Calculated properties

With PET-OMat-S (machine-learned potential), we obtain for CoVSi2 (space group P4/mmm) (remark: without LO-TO splitting) a highest optical phonon frequency at Γ of 397 cm^-1.
Calculations on C15 ScAl2 (space group Fd-3m) with DFT (PBE) (remark: without LO-TO splitting) yield a highest optical phonon frequency at Γ of 458 cm^-1.